1. P_Si–H complex near the Si(001)/Si₄O₅N₂ interface, 1.0 Å into the Si from interface 1: DFT-r2SCAN (remark: one site in one model; not checked against measurements) H binding energy for a Fermi level at the top of the Si valence band, measured from interstitial H lying 5.5 Å into the Si (positive means bound) 0.74 eV, H binding energy referenced to an interstitial site 5.5 Å inside the Si (Fermi level at the center of the Si bandgap, positive if favorable) 1.50 eV, E_bind w.r.t. interstitial H lying 5.5 Å into the Si (εF = E_CBM of Si, positive if exothermic) 1.95 eV